We ran ωB97X-D3(BJ) on the gas-phase protolysis Cu(hfac)(vtms) + CH3OH → Cu(CH3O)(vtms) + Hhfac (Hhfac: hexafluoroacetylacetone (enol), hfac: hexafluoroacetylacetonate, vtms: vinyltrimethylsilane, SiC5H12) and found that its Cu-O distance (reacting bond in the first reactant) is 1.97 Å, its Cu-O Mayer bond order (reacting bond in the first reactant) is 0.84, its Hirshfeld charge on the Cu in the first reactant is 0.46 e, its H-O distance (reacting bond in the second reactant) is 0.96 Å and its H-O Mayer bond order (reacting bond in the second reactant) is 0.98.